First-principles data

DFT-HSE06 run on Sc2InAlN4 (#99) finished: unit-cell edge length a = 3.162 Å, lattice constant c = 8.813 Å, ρ = 5.421 g/cm^3, mean NN distance = 2.124 Å, shortest In–X distance (X in the first shell) = 2.180 Å, maximum first-shell bond length around indium = 2.313 Å
DFT-PBEsol run on Ba2CuNiO4 (#12), -3% biaxial strain in the (001) plane (remark: without LO-TO splitting) finished: ω_max(Γ) = 579 1/cm
DFT-r2SCAN run on CaInVF6 (#149), -2.25% uniaxial strain along [0001], other dimensions held (remark: without LO-TO splitting) finished: ω_max(Γ) = 503 1/cm
HSE06+D3(BJ) run on SnPt2S2Se4 (#5) finished: calculated direct band gap = 0.894 eV, directionally averaged hole effective mass (harmonic mean) = 0.399 m_e
rVV10 run on TiAg2 (#65) (remark: doubtful: it includes the strain energy of another functional's geometry) finished: formation energy = 0.2 eV atom⁻¹
PET-OMat-S (machine-learned potential) run on TaNi2 (#65), on the lattice of TaRh2 finished: wavenumber of the lowest-lying optical phonon at the Brillouin zone centre (negative if imaginary) = 58.27 1/cm
DFT-HSE06 run on KRbLi2ZrTe4 (P2) (remark: doubtful: it includes the strain energy of another functional's geometry) finished: ΔE_mix vs. C222 Rb2Li2ZrTe4 and C222 K2Li2ZrTe4 = 0.168 meV per atom
DFT-PBEsol run on Mg4HgZnTe6 (#156), on the lattice of Cd4HgZnTe6 (remark: without LO-TO splitting) finished: ω_max(Γ) = 271 1/cm